Simulation summary

Within hybrid DFT (HSE06), CuAg2In (space group I4/mmm, no. 139) (remark: without LO-TO splitting) is found to have a top zone-centre optical mode of 158 cm-1.

Within DFT (PBEsol), Cu6Te3Se (space group R3) (remark: without LO-TO splitting) is found to have a top zone-centre optical mode of 234 cm-1.